| Compound | Space group | Case | Functional | Remark | Ionization energy [eV] |
|---|---|---|---|---|---|
| InGaSTe | R3m | sheet, 2 layers | r2SCAN+D3(BJ) | doubtful | 6.19 |
| CdHgZnTe3(11-20) | P3m1 | 9.0 Å thick film | WC | - | 5.16 |
| Mg2CdS2Se(100) | Cmc21 | 12.3 Å thick film | DFT (r2SCAN) | - | 6.44 |
| RbMgMnCl6 | C2 | (100) surface, 6.5 Å film | DFT (r2SCAN) | - | 7.56 |
| Ca2AlNbO6 | P21/c | (010) surface, 10.8 Å film | r2SCAN+D3(BJ) | - | 6.16 |
| ScBiS2 | C2/c | (010) surface, 7.3 Å film | hybrid DFT (HSE06) | - | 4.28 |
| SnPt2Se6 | P-31m | 2D sheet, 2 monolayers | optB88-vdW | - | 5.75 |
| ZrTiO4 | P-421m | (100) surface, 4.7 Å film | DFT-LDA | - | 8.01 |
| In2SeS | Imm2 | sheet, 2 layers | r2SCAN+rVV10 | - | 6.12 |
| lead hafnate(110) | C2/m | 11.2 Å thick film | DFT (PBEsol) | - | 5.05 |
| W2Mo3S6Se4 | Cm | 2D sheet, layer count 1 | HISS+SOC | - | 5.96 |
| BaBi2O6(11-20) | P-31m | 11.2 Å thick film | hybrid DFT (HSE06) | - | 8.12 |
| KAg3Te2(110) | C2/m | 8.6 Å thick film | DFT (r2SCAN) | - | 4.19 |
| MgSc2SnO6 | - | (10-10)-oriented film, thickness ≈ 9 Å, indices referred to the ordered cell, Al substituted for the outermost Sc | hybrid DFT (HSE06) | - | 6.65 |
| cadmium chloride | - | neutral Cl vacancy defect in a sheet, supercell size: 36 atoms | DFT (PBEsol) | doubtful | 5.29 |
| Si2Te | - | sheet | MS2 | - | 4.26 |
| CdZnS2(100) | P-4m2 | 5.9 Å thick film | DFT-LDA | - | 5.90 |
| Sr2CaBN3(110) | P4/mmm | 13.0 Å thick film | DFT-LDA | - | 2.93 |
| orthorhombic antiperovskite Sr3SiO(001) | - | 3.5 Å thick film | AM05 | - | 1.32 |
| Mg2CdZn2S5(100) | I-4m2 | 5.9 Å thick film | DFT (PBEsol) | - | 5.92 |
| InAl3PAs3 | P3m1 | (11-20) surface, 8.1 Å film | r2SCAN+D3(BJ) | - | 5.64 |
| Zn5S2SeTe2(010) | Cm | 4.0 Å thick film | hybrid DFT (HSE06) | - | 6.36 |
| RbAgHgTe2(100) | C2/m | 20.6 Å thick film | DFT (PBEsol) | - | 3.93 |
| In2GaAl2Sb5(100) | I-4m2 | 4.5 Å thick film | hybrid DFT (HSE06) | - | 5.19 |
| chromium(II) bromide(001) | P42/mnm | 9.4 Å thick film | DFT (r2SCAN) | - | 5.20 |
| Ti2VO6(100) | Pnnm | 7.0 Å thick film | HSE12s | doubtful: this k-mesh is coarse for a metal | 7.97 |
| CsBeF3(001) | P212121 | 12.9 Å thick film | DFT-LDA | - | 7.46 |
| brannerite-type UTi2O6(110) | - | 6.8 Å thick film | DFT (r2SCAN) | - | 4.77 |
| In2SnS | I-42d | (110) surface, 8.8 Å film | DFT (r2SCAN) | - | 4.76 |
| aluminum sulfide | - | Al-site Zn (6-fold site) in a sheet, substituted fraction x = 1/8 | hybrid DFT (HSE06) | doubtful | 6.84 |
| Rb2Na3Br5(010) | C2/m | 6.7 Å thick film | hybrid DFT (HSE06) | - | 6.19 |
| Hg2ZnO3(100) | Cmc21 | 15.8 Å thick film | DFT (PBEsol) | - | 5.15 |